First-principles data

The Si self-interstitial (Si(i)) in Si (net spin 1 μB at charge +1 and 0 μB at charge 0, in a metastable form at charge +1) was studied in DFT-HSE06 (remark: one charge is never the lowest (negative U)), where its (+1/0) level relative to the valence band maximum equals 0.34 eV and its (+1/0) level's depth below the conduction band minimum equals 0.80 eV.

The F-Ge pair (FO–GeY) in C-type Y2O3 (charge -1, spin 1/2, on the Y site with 6 O at a mean 2.28 Å, about C1 symmetry, nucleus: Y with 6 O at 2.28 to 2.32 Å, 3.29 Å from the atom with the most spin) was studied in PBEsol on HSE06 geometries (remark: the isotropic part lacks core polarization), where its A_iso(⁸⁹Y) equals -1.84 MHz and its A_dip(⁸⁹Y) (A∥ = A_iso + 2A_dip) equals -0.79 MHz.

Within DFT-PBEsol, the [11-2]-oriented open step edge on the (111) face of Ni (Fm-3m) (unreconstructed, one layer high, from the vicinal (465) surface with terraces 12.2 Å wide) (remark: the same calculation in r2SCAN+rVV10 missed its lab check) is found to have a ledge formation energy per edge repeat unit of 854 meV and a step energy per unit length of 201.5 meV/Å.

Within PBEsol on r2SCAN+rVV10 geometries, the 180° domain wall on (010) in polar orthorhombic (Pca21) Hf0.821Ti0.179O2 (with the tetragonal pattern reversed and the polar layers in register, which is locally Pbca, one random arrangement of 168 sites) (remark: not checked against measurements) is found to have a domain wall formation energy per unit area of -8 mJ/m².

A free-standing 0.64 nm diameter [10-10] nanowire of Pd2Al3 (P-3m1) (15 atoms per repeat, as Al9Pd6, 300 K, current along the wire) was studied in RPBE on rescaled r2SCAN geometries (remark: not checked against measurements; partly reconstructed from the ideal cut), where its ballistic conductance Gb equals 3.52 G₀, its area-specific ballistic conductance G_bal/A equals 0.813 ×10¹⁵ S/m², its ballistic conductance per area normalized to the bulk value equals 1.45 and its bulk-normalized conductivity (CRTA, same τ as bulk) equals 0.814.

the reaction Ir(MeCp)(cod)* → Ir(cod)* + (MeCp)* on Ir(211) precovered with 7.7 CO per nm² (1.82 nm² cell, cod: 1,5-cyclooctadiene) was studied in RPBE//rev-vdW-DF2 (remark: no saddle, and the path may rise further), where its peak energy of the proposed reaction pathway with respect to the gaseous reactant equals 5.38 eV.

The ligand transfer O* + BBr3 → O-BBr2* + Br*, which hands Br to a top Hf atom (originally bonded to 5 O) on bare a-HfO2 slab (1.19 nm² cell) was studied in ωB97M-V//r2SCAN+rVV10 (remark: not checked against measurements; one patch of a glass that a learned potential made), where its adsorption energy of the reactant in the initial state, negative when bound equals -2.60 eV and its E(product) − E(separated reactants) equals -3.77 eV.

Within RPBE on rescaled r2SCAN geometries, the Cu_Ru + O_i defect complex in Ru (P63/mmc) (96-site supercell) (remark: not checked against measurements; the interaction reaches far, so further shells and periodic images may matter; only an order of magnitude, with no vibrational entropy) is found to have an equilibrium log₁₀[c_pair/(c1 c2)] in dilute solution at 100 °C (c1 and c2 for unpaired atoms, all concentrations per host atom) of 6.0 and an equilibrium log₁₀[c_pair/(c1 c2)] in dilute solution at 400 °C (c1 and c2 for unpaired atoms, all concentrations per host atom) of 3.4.

one H2O molecule on free-standing monolayer h-BN with a triangular 16-atom hole (ten B and six N) whose 12 rim atoms are replaced by O (the relaxed defect's two sides differ, and one is called the upper) was studied in RPBE-D3(0) on r2SCAN+rVV10 geometries (remark: r2SCAN+rVV10 missed its lab check on the few such cases measured; partly strain, at r2SCAN+rVV10's lattice constant; only a gas that has settled in a well meets a barrier), where its ΔETS for permeation (vs. free gas) equals -0.275 eV.

Within LAK on r2SCAN geometries, a Zn atom (bonded to 4 O; 2.63 Å from the defect) at interstitial H (charge -1; as H on metal; nearest metals In at 2.0 Å, In at 2.0 Å, Zn at 2.6 Å, Zn at 3.0 Å and Ga at 3.2 Å) in amorphous InGaZnO_x (In/Ga/Zn molar ratio 5/1/3) (remark: such values missed their lab check; a learned potential made the glass; usually not the lowest form at this charge) is found to have a ⁶⁷Zn quadrupole coupling constant (C_Q) of 14.9 MHz.

Mg-doped tetragonal (P42/nmc) Hf0.25Zr0.75O2 with Mg on 3.12% of cation sites and compensating vacancies on 1.56% of O sites (stress-free, one quasi-random Zr24Hf7MgO63 cell) was studied in DFT-HSE06 (remark: not checked against measurements), where its shortest lattice parameter of the pseudocubic cell equals 5.072 Å, its intermediate pseudocubic lattice parameter equals 5.072 Å and its longest pseudocubic lattice constant equals 5.184 Å.

Within binary-encounter-Bethe (BEB) theory on G0W0 levels//ωB97X-D3(BJ), gaseous Sb(OMe) (name: methoxoantimony) (remark: not checked against measurements) is found to have a total electron-impact ionization cross section at 10 eV of 0.535 Å², a total electron-impact ionization cross section at 12 eV of 1.27 Å², a total electron-impact ionization cross section at 15 eV of 2.49 Å², a total electron-impact ionization cross section at 20 eV of 4.64 Å², a total electron-impact ionization cross section at 30 eV of 7.44 Å² and a total electron-impact ionization cross section at 50 eV of 9.44 Å².

The etch step CF4(g) → CF2 (on 1 O) + 2 F (each on 1 Al), with the surface's O-Al formed, and O-Al parted (CF4 breaking its C-F bond) on bare α-Al2O3(0001) (1.37 nm² cell) was studied in HSE06-D3(BJ)//r2SCAN+rVV10 (remark: not checked against measurements), where its activation energy from the adsorbed state equals 1.90 eV, its TS energy relative to separated reactants equals 1.56 eV, its Ea,rev equals 3.79 eV and its overall barrier (largest rise from any state to a later one) equals 1.90 eV.

Within harmonic transition-state theory on RPBE//rev-vdW-DF2, the dissociation of adsorbed CH3CO into adsorbed CH2CO and H on the Al/Ru-terminated RuAl(110) surface is found to have a log10 kf(200 °C) in s⁻¹ of 7.7, a log10 kf(300 °C) in s⁻¹ of 8.6, a log10 kf(400 °C) in s⁻¹ of 9.2 and a lg(k_rev/s⁻¹) at 300 °C, site-normalised, unit coverages of 9.0.

Within LAK on r2SCAN geometries, an O atom (bonded to 3 In and 1 Ga; 2.85 Å from the defect) at an O vacancy holding one H (charge +1; as H on metal; the missing O was bonded to 2 In and 2 Ga; nearest metals Ga at 1.8 Å, In at 2.2 Å, Ga at 2.3 Å, In at 2.4 Å and Ga at 3.4 Å) in amorphous ternary oxide containing indium and gallium in a mole ratio of 2 to 1 (remark: such values missed their lab check; a learned potential made the glass; the structure isn't a minimum in HSE06) is found to have a C_Q (e²qQ/h) of ¹⁷O of -2.36 MHz.

tmeda adsorbed on Si-terminated NiSi2(111) precovered with 5.2 Cl per nm² (1.15 nm² cell, tmeda: tetramethylethylenediamine) was studied in RPBE//rev-vdW-DF2 (remark: the same calculation in rev-vdW-DF2 missed its lab check on clean surfaces), where its binding energy to the surface (negative if bound) equals 0.42 eV and its shift in adsorption energy vs. the clean surface (positive if weaker) equals 0.25 eV.

Within LAK on r2SCAN geometries, an O atom (bonded to 2 In and 1 Ga; 3.69 Å from the defect) at an O vacancy with one H 4.2 Å away (charge -1; as H on metal; the missing O was bonded to 2 In, 1 Ga and 1 Zn; the metals nearest to the vacant site are In at 1.6 Å, In at 2.0 Å, Zn at 2.2 Å, Ga at 3.3 Å and Ga at 3.4 Å) in amorphous InGaZnO4 (remark: such values missed their lab check; a learned potential made the glass; metals trap two of the electrons, and in HSE06 such forms are almost never as stable as charge +1; the sign means little, as η is near 1) is found to have a C_Q (e²qQ/h) of ¹⁷O of -3.68 MHz.

Within DD-PBE0 on HSE06 geometries, La on Zr's site next to Ti on Zr's site in monoclinic ZrO2 (P21/c) (charge 0, spin 1/2, about C1 symmetry, nucleus: O with 3 Zr at 2.06 to 2.14 Å, 2.68 Å from the atom with the most spin) (remark: a lower, rearranged state exists; the sign means little, as η is near 1) is found to have an eQV_zz/h at the ¹⁷O nucleus of -0.52 MHz.

An O atom (bonded to 3 Ga; 3.45 Å from the defect) at an O vacancy (charge +2; the missing O was bonded to 2 Ga and 1 Zn; nearest metals Ga at 1.8 Å, Zn at 2.3 Å, Ga at 2.4 Å, Ga at 3.1 Å and Ga at 3.1 Å) in amorphous ternary oxide containing gallium and zinc in a mole ratio of 2 to 1 was studied in DFT-r2SCAN (remark: such values missed their lab check; a learned potential made the glass), where its C_Q (e²qQ/h) of ¹⁷O equals 5.54 MHz and its electric field gradient asymmetry parameter equals 0.45.

Within HISS, a regular As-As bond with an added S atom near the Al2O3/As-terminated In0.5Ga0.5As(001) interface (1.2 Å into the In0.5Ga0.5As from interface 1, the upper As-terminated (001) face of In0.5Ga0.5As against Al2O3) (remark: one site in one model; a metastable level in HSE06; the same calculation in HSE06 missed its lab check) is found to have a -1/-2 CTL relative to the In0.5Ga0.5As VBM of 0.82 eV.

An S atom (bonded to H and C, and to Ti of the surface) of intact adsorbed MeSH on TiO2(001) (anatase, hydroxylated, terminal OH at 4.7 nm⁻²) (coverage 0.78 per nm²) was studied in r2SCAN ΔSCF on r2SCAN+rVV10 geometries (remark: its lab check passed, but had no case like this; the real surface's full reconstruction is left out), where its S 2p3/2 core-level binding energy (CLBE, from the surface's pre-adsorption vacuum level, aligned to one measured peak) equals 169.23 eV.

An ordered monolayer of the sulfonic acid C10H5F17O3S (R-SO3H → RSO3* + H*, R = 1H,1H,2H,2H-perfluorodecyl, H* on a surface anion) on clean β-Ga2O3(010) slab (1.46 molecules per nm², 1 per cell) was studied in rev-vdW-DF2 (remark: this kind of calculation missed its lab check; such tilts were far too large), where its tail tilt angle θ from the surface normal equals 71 degrees.

The reaction CoCp2 → Co(C5H5)* + C5H5* (dissociative adsorption) on W(110) clean surface (1.13 nm² cell) was studied in rev-vdW-DF2//r2SCAN+rVV10 (remark: not checked against measurements), where its energy of the product relative to the separated reactants equals -5.22 eV.

The Sn-H pair (Sn(C)–H(i)) in cubic diamond (C) (in its lowest form at each charge) was studied in DD-r2SCAN (remark: the pair may not be bound), where its minimum principal component of the elastic dipole tensor, charge state -1, Fermi level at the valence band maximum (positive for expansion) equals 43.9 eV, its middle eigenvalue of the elastic dipole tensor, charge state -1, EF at the valence band maximum (positive for lattice expansion) equals 56.7 eV and its largest eigenvalue of the defect force-dipole tensor at charge -1, with the Fermi level at the valence band edge (positive when the defect expands the lattice) equals 91.8 eV.

Within DD-RSH-CAM, a Fe atom occupying a Si lattice site (FeSi) in Si2CN4 (Aea2) (remark: the carriers may be the host's own; a charge may not be stable; this method missed its lab check) is found to have a maximum stable charge state of 2 e.

Argon trapped by the aluminum vacancy in Mo3Al (Pm-3n) (Ar next to 12 Mo, including the vacancy's formation, Ar taken from Ar gas, removed Al referred to the pure element) was studied in r2SCAN+rVV10 on rescaled r2SCAN geometries (remark: not checked against measurements), where its solution energy without ZPE correction equals 10.15 eV and its solution energy including r2SCAN zero-point energy equals 10.17 eV.

A Pd atom occupying a Rh lattice site (PdRh) in RhSi (Pnma) (rich limits set by the pure elements or spontaneous vacancies, ignoring other compounds) was studied in PBEsol on r2SCAN geometries (remark: not checked against measurements), where its dissolution energy of Pd from bulk Pd (Rh-rich) equals 0.45 eV and its dissolution energy of Pd from bulk Pd (Si-rich) equals -1.32 eV.

Cr on Hf's site in HfZrO4 (Pc) (polar orthorhombic phase, Hf and Zr in alternate (001) planes, charge 0, spin 1, about C1 symmetry, nucleus: O with 1 Cr at 1.87 Å and 2 Zr at 2.08 to 2.21 Å, 1.87 Å from the atom with the most spin) was studied in PBEsol on HSE06 geometries, where its isotropic hyperfine parameter a for ¹⁷O equals 2.45 MHz, its electron–nuclear dipolar coupling constant T for ¹⁷O (A∥ = A_iso + 2T) equals -4.00 MHz, its eQV_zz/h at the ¹⁷O nucleus equals -3.72 MHz and its Voronoi atomic spin population ρ equals 0.010 electrons.

Within HSE06 on r2SCAN geometries, an O atom (bonded to 2 Ga and 1 Zn at 1.81 to 1.92 Å) in amorphous ternary oxide containing gallium and zinc in a mole ratio of 5 to 1 (defect-free, quenched sample 7) (remark: such values missed their lab check; a learned potential made the glass) is found to have a C_Q (e²qQ/h) of ¹⁷O of 7.00 MHz.

initially bare α-quartz SiO2(0001), closed by siloxane bridges, after replacing 2.8 O per nm² by S (1.44 nm² cell) was studied in r2SCAN+rVV10 (remark: from a provisional projection), where its pre-modification mean ICOHP of the back bonds to O that survive, at surface Si that becomes bonded to 1 added S equals -9.11 eV and its back-bond strength as mean ICOHP after modification, intact Si–O bonds of surface Si bonded to 1 added S equals -8.78 eV.

Within rev-vdW-DF2, Sb_Ta in ε-TaN(10-11) (N termination, site depth 3.3 Å) (remark: this method missed its lab check on pure metals) is found to have a formation energy of substitutional Sb at the Ta site relative to SbH3(g) − 3/2 H2(g) and Ta(s) of 3.30 eV.

An H atom (of a hydroxyl; nearest O at 0.974 and 2.04 Å; its O has Ga at 1.85 Å (which has 4 O), In at 2.15 Å (6 O)) at interstitial H (charge +1; as a hydroxyl; nearest metals Ga at 2.4 Å, In at 2.6 Å, In at 2.7 Å, In at 3.0 Å and Ga at 3.1 Å) in amorphous ternary oxide containing indium and gallium in a mole ratio of 1 to 2 was studied in DFT-r2SCAN (remark: such values missed their lab check, which had only other elements; a learned potential made the glass), where its ²H quadrupole coupling C_Q (eQV_zz/h) equals 0.264 MHz and its electric field gradient asymmetry parameter equals 0.09.